compound; symmetry; case; method; result
Ba3 Cs2 O1; Pmmn; (010) facet; DFT (r2SCAN); work function φ 1.96 eV
Co1 Fe1 Si4; R-3m; -; DFT (r2SCAN); "C* 24; L* 68; a* (redness/greenness) 18; b* 15; lowest plasma energy ħω_p over all polarisations 4.28 eV; middle principal plasma frequency normalised by the highest 0.86"
Be1 S3 Si1; C222_1; bands: r2scan, direction: fastest, kelvin: 300, field: 20, length: 50; Monte Carlo on r²SCAN's valleys; electron drift mobility in the field direction from Monte Carlo simulation 300 cm² V⁻¹ s⁻¹
O6 Sn2 Zr1; C2/m; -; DFT (r2SCAN); enthalpy of formation -2.40 eV atom⁻¹
Al4 Ir3 Os1; P4/mmm; -; DFT (r2SCAN); enthalpy of formation -0.94 eV atom⁻¹
K6NaGeO3(PO4)S; P21; -; hybrid DFT (HSE06); "calculated minimum direct band gap 4.10 eV; density 2.40 g/cm3; energy above the convex hull of competing phases 64 meV atom⁻¹"
La3AgIn2Se8; I-42d; temperature: 300; DFT (r2SCAN); lattice thermal conductivity along the c axis at 300 K (BTE, r2SCAN) 0.46 W/mK
Se2 Sn3 Te1; P2_1/c; (010) facet; r²SCAN+rVV10; surface energy γ 0.26 J/m2